{"formula": "wurtzite GaN", "sg": "P63mc", "case": "vacancy of Ga next to a vacancy of N, charge -1, spin 1/2, about C1 symmetry, nucleus: Ga with 4 N at 1.93 to 1.95 Å, 1.93 Å from the atom with the most spin", "xc": "PBEsol on HSE06 geometries", "nuclear quadrupole coupling constant (NQCC) of gallium-69 [MHz]": -9.52, "net spin within the atom's Voronoi cell [electrons]": 0.001}
{"formula": "zinc-blende SiC (3C, F-43m) with 6.25% Sb substitution on the C sublattice (3.0×10²¹ dopants/cm³)", "case": "periodically doped with neutral impurities, r2SCAN cell parameters from before doping, excluding SOC", "xc": "HSE06 on r2SCAN geometries", "remark": "not checked against measurements", "electron Fermi energy (EF − Ec) from the unperturbed host band structure at the same carrier concentration [eV]": 0.983, "g(EF) of the undoped host in the rigid-band model at equal electron concentration [per eV per cm³]": 5.4e+21}
{"formula": "otherwise H-passivated Si(001)-2×1 surface", "case": "reaction SiH3CH3(g) → SiH3* + CH3* (dissociative adsorption) at neighbouring atoms of two dimers in one row (bare Si and bare Si), cell cross-section 2.36 nm² parallel to the surface", "xc": "r2SCAN+rVV10", "remark": "this method missed its lab check on barriers", "Ea (relative to the adsorbed state) [eV]": 1.00, "TS energy vs. separated reactants [eV]": 0.70, "backward reaction barrier [eV]": 3.20, "ΔE‡_overall, largest rise from any state to a subsequent one [eV]": 1.00}
{"formula": "16-formula-unit anatase TiO2 cell containing 1 Al_Ti and 1 Cl_O", "case": "lowest-energy configuration found, zero stress, space group P1, axes of the ideal anatase cell with a ≤ b", "xc": "r2SCAN+rVV10", "remark": "not checked against measurements; includes local shifts around the defects", "mean polar displacement Δ_Ti along a [Å]": 0.026, "mean polar off-centring of titanium along the b axis [Å]": 0.010, "avg. Ti polar shift ∥ c [Å]": 0.026}
{"formula": "pair of neutral Ge and Ta atoms in vacuum", "case": "lowest state found, E_int/Vnn, with Vnn the nuclear repulsion energy", "xc": "scalar-relativistic r2SCAN", "remark": "not checked against measurements", "screening function at an interatomic distance of 0.35 Å": 0.0844, "screening function at an interatomic distance of 0.4 Å": 0.0652, "screening function at an interatomic distance of 0.45 Å": 0.0514, "screening function at an interatomic distance of 0.5 Å": 0.0411, "screening function at an interatomic distance of 0.6 Å": 0.0262, "screening function at an interatomic distance of 0.7 Å": 0.0167}
{"formula": "H2O adsorbed on chlorinated monoclinic HfO2(-111), with 2.3 terminal Cl and 6.9 bridging Cl per nm²", "case": "coverage 0.76 per nm², intact", "xc": "r2SCAN+rVV10", "total Bader charge summed over the adsorbate atoms, net of nuclear charge [e]": 0.02, "vacuum level shift upon adsorption [eV]": -0.34}
{"formula": "Ti", "sg": "P63/mmc", "case": "Co migration by the interstitial mechanism", "xc": "RPBE on r2SCAN geometries", "remark": "not checked against measurements; a lower path may be missing", "transition-state solution energy of Co, highest saddle, vs. elemental bulk Co [eV]": 1.12}
{"formula": "amorphous mixed oxide of indium, gallium and zinc in the atomic proportions 5:1:6", "case": "Zn atom (neighbours O at 1.90, 1.90, 1.97 and 2.16 Å; nearest metal Zn at 2.99 Å), non-defective cell, melt-quench realization 2", "xc": "r2SCAN ΔSCF", "remark": "not checked against measurements; a learned potential made the glass", "ΔEB(Zn 2p) with respect to the pristine-film Zn average [eV]": -0.04}
{"formula": "amorphous SiO2 film surface with an areal OH density of 4.1/nm²", "case": "reaction C3H9OSi* + H* → C3H10OSi at a full inhibitor layer of (dimethylamino)trimethylsilane (bound by SiMe3(NMe2) + H* → SiC3H9* + C2H7N; 2.8 per nm²), cell footprint 1.45 nm²", "xc": "transition-state theory on r2SCAN+rVV10", "remark": "this method missed its lab check on layers' densities and losses; a lower path may exist; an unconfirmed saddle; one patch of a glass that a learned potential made; the loss may only thin the layer; the slab has a lower form; with estimated vibrations", "log10 of the site-normalized net reaction rate in s⁻¹ at 150 °C, with competing channels neglected": -5.6, "log10 of the site-normalized net reaction rate in s⁻¹ at 250 °C, with competing channels neglected": -1.4, "log10 of the site-normalized net reaction rate in s⁻¹ at 350 °C, with competing channels neglected": 1.1, "log10 of the site-normalized net reaction rate in s⁻¹ at 450 °C, with competing channels neglected": 2.8}
{"formula": "bare Mo(110)", "case": "isopropoxodimethylaluminium adsorbed, 1.12 nm² cell", "xc": "optB88-vdW//r2SCAN+rVV10", "remark": "not checked against measurements", "molecular adsorption energy (negative if bound) [eV]": -2.50}
{"formula": "h-BN (monolayer, freestanding) with C_B and an adjacent H adatom", "xc": "HSE06", "remark": "such sites, shapes and spins missed their lab check", "net atomic charge of C from Bader analysis, charge state 0 [e]": 1.05, "nearest-neighbour H–C distance in charge state 0 [Å]": 1.10, "net atomic charge of H from Bader analysis, charge state 0 [e]": 0.00, "spin magnetic moment per supercell, charge state -1 [Bohr magnetons]": 1, "nearest-neighbour C–N distance in charge state -1 [Å]": 1.38, "net atomic charge of C from Bader analysis, charge state -1 [e]": 1.19}
{"formula": "amorphous form of InGaZnO4", "case": "Zn atom (with a share of the trapped electrons; neighbours O at 1.97, 2.04 and 2.12 Å; nearest metal Ga at 2.42 Å; 1.68 Å from the defect) at an O vacancy (charge 0; the missing O was bonded to 1 In, 1 Ga and 1 Zn; nearest metals Zn at 1.7 Å, Ga at 1.7 Å, In at 2.5 Å, Ga at 2.6 Å and In at 2.9 Å)", "xc": "r²SCAN", "remark": "such values missed their lab check; a learned potential made the glass; includes a lasting rearrangement of the glass", "C_Q(⁶⁷Zn) [MHz]": 17.0, "asymmetry ηQ of the quadrupole coupling tensor": 0.42}
{"formula": "a bilayer of α-In2Se3-type Ga2Se3 (fourfold side down) on α-In2Se3-type Ga2Se3 (fourfold side up) sliding from AcBbA BcCaB to AcBbA CaAbC stacking", "case": "sites lettered from the bottom, anions in capitals", "xc": "optB86b-vdW", "remark": "not checked against measurements", "in-plane lattice parameter a constrained to the monolayer value [Å]": 3.800, "change in the electrostatic potential jump, upper minus lower vacuum [mV]": 48.6, "switchable out-of-plane polarization P_2D (half the absolute change in dipole per area) [pC/m]": 0.215, "monolayer (1L) 2D stiffness C11 [N/m]": 85.7, "monolayer (1L) 2D stiffness C12 [N/m]": 37.5}
{"formula": "cerium-doped Hf0.5Zr0.5O2, monoclinic P21/c polymorph, 6.25% cation-site doping", "case": "polar-phase (001) in-plane lattice, ε∥ = -3%, this phase in its lowest-energy epitaxial orientation, single quasirandom Hf15Zr15Ce2O64 supercell", "xc": "PBEsol", "remark": "not checked against measurements", "energy difference from the polar Pca2_1 film, E − E_film(Pca2_1) [meV per formula unit]": -30.1}
{"formula": "gas-phase dissociative electron attachment e⁻ + HNMe2 → NMe2 + H⁻", "case": "parent molecule: dimethylamine", "xc": "CCSD(T)//ωB97X-D3(BJ)", "remark": "not checked against measurements", "minimum energy thermochemically required for the reaction at 0 K [eV]": 3.24}
{"formula": "CuAu-ordered GaAlAs2", "sg": "No. 115", "case": "interstitial Li atom, chemically ordered alloy", "xc": "HSE06", "remark": "a lower state may be missing; this method missed its lab check", "upper limit of the stable charge-state range [e]": 1, "lowest stable charge state [e]": 0.00}